First-principles data

ordered KO₃Br₀.₅Cl₀.₅ (R3m, #160), +3.6% uniaxial strain along [1-100] / HSEsol / calculated minimum direct energy gap 5.843 eV
Mg2LaTaO6 (P4/mmm) / SevenNet-l3i5 (machine-learned potential) (remark: without LO-TO splitting) / top zone-centre optical mode 778 cm⁻¹
corundum-type titanium(III) oxide / PBEsol (remark: doubtful) / density of states within about 0.2 eV of the Fermi energy 0.412 states/eV per atom
rutile TiO2 (P42/mnm), +2% uniaxial strain along [001], other dimensions held / GW (G0W0@PBE) (remark: doubtful: the step to a band edge, which was taken from another method's bands, may not hold here) / calculated band gap 2.98 eV; vs measured: unstrained TiO2 (rutile, P42/mnm): band gap = 3.0 eV